| Formula | Symmetry | System | Theory | Formation energy [eV per atom] | measured |
|---|---|---|---|---|---|
| MgMoO6Sr2 | I4/m | - | r²SCAN | -2.9 | - |
| C4Cl7N3 | P3 | - | r2SCAN+D4 | -0.1 | - |
| K2W3Mo3Te6 | P21/m | - | r2SCAN+rVV10 | -0.5 | - |
| Cd4HgO5 | I4/m | - | r²SCAN | -1.1 | - |
| BBe2ClO3 | R-3c | - | r²SCAN | -2.6 | - |
| BrF3K2Pd | Pmc21 | - | r2SCAN+rVV10 | -2.1 | - |
| Li3Ni2O6Ru | C2/m | - | r2SCAN+U | -1.6 | - |
| Al9Cu3Ni4 | Pm-3m | - | r²SCAN | -0.4 | - |
| AlMg2N5Si2 | P1 | - | r²SCAN | -1.4 | - |
| NiPaPt2 | Pnma | spin-unpolarized | r²SCAN | -0.9 | - |
| Be2SiO4 | Pmn21 | - | HSE06 | -2.8 | Be2SiO4 (phenakite, R-3): formation enthalpy = -2143.1 kJ/mol (298 K) |
| Mn4S8W | Cm | - | r²SCAN | -0.8 | - |